Simulation summary

Sb1 Ti3 (Cmcm) by DFT (PBEsol) -> E$_{form}$ -0.41 eV/atom